Relaxed structures from a DFT study of the aqueous cleavage of the Si-H bond of SiH2(SiH3)-H (a cluster model of silicon) by water (helped by H3PO4); 3 further explicit waters

They can include metastable forms and fragments. Learned potentials proposed many of the starting structures.

The reactants' complex (17 H, 8 O, 1 P and 2 Si atoms, singlet), relaxed in B3LYP-D4 in a continuum of water:
28
pbc="F F F"
Si 1.447 -2.424 -1.198
Si 3.24 -0.901 -1.158
H 2.774 0.489 -1.395
O -2.809 0.024 0.377
O -1.045 -1.393 1.603
P 0.184 -0.637 2.226
O -0.376 0.588 3.051
O 0.994 -1.532 3.077
O 1.05 -0.053 1.046
O -1.698 0.419 -2.156
O 0.018 1.772 -0.526
O -1.667 2.308 1.536
H 0.174 -1.745 -1.547
H 1.694 -3.477 -2.221
H 1.288 -3.096 0.116
H 3.956 -0.954 0.143
H 4.22 -1.237 -2.227
H -2.654 0.901 0.786
H -2.508 0.132 -0.554
H -1.741 -0.833 1.096
H -0.886 1.284 2.528
H 0.634 0.638 0.437
H -2.194 0.863 -2.862
H -1.315 -0.373 -2.567
H -0.543 1.345 -1.219
H 0.687 2.295 -0.993
H -1.875 3.208 1.83
H -1.048 2.386 0.771

The products' complex (17 H, 8 O, 1 P and 2 Si atoms, singlet), relaxed in B3LYP-D4 in a continuum of water:
28
pbc="F F F"
Si -2.446 -0.136 -0.137
Si -1.367 -1.775 -1.436
H -1.869 1.998 -3.119
O 0.375 3.135 0.387
O 1.665 -0.311 0.042
P 1.78 0.096 1.476
O 3.167 0.802 1.791
O 1.689 -1.088 2.483
O 0.731 1.145 1.946
O 0.059 -2.974 1.941
O 0.979 1.648 -1.793
O 0.046 -2.281 -0.711
H -1.694 1.141 -0.128
H -2.581 -0.615 1.265
H -3.808 0.123 -0.679
H -1.095 -1.264 -2.807
H -2.215 -2.988 -1.548
H 1.047 3.824 0.511
H 0.582 2.712 -0.489
H -1.801 1.294 -3.4
H 3.951 0.34 1.446
H 1.008 -1.837 2.278
H -0.053 -2.861 0.966
H -0.817 -2.807 2.323
H 1.211 0.879 -1.221
H 0.166 1.392 -2.255
H 0.596 1.971 1.339
H 0.695 -1.564 -0.469
